First-principles data

r2SCAN predicts that Ga-doped Σ7 (21-30)[0001] symmetric tilt grain boundary of hcp Ru (solute coverage of one atom per 0.61 nm²) (remark: not checked against measurements; the host has moments that may be an artifact) has an E_seg^FS (substitutional site in bulk Ru → most stable site on either fracture surface, negative = bound) of -1.96 eV.
PBEsol predicts that a kink in the step along [1-10] on the (110) surface of Cu (Fm-3m) (unreconstructed, from the vicinal (10 11 -2) surface with kinks 10.1 Å apart and terraces 9.4 Å wide, mean over the Cu atoms with 9 neighbours within 3.03 Å) has an outward displacement from the bulk position normal to the vicinal surface of 0.00 Å, an average bond length change relative to bulk of -0.7 % and a centroid of the occupied d-projected DOS with respect to E_F of -2.57 eV.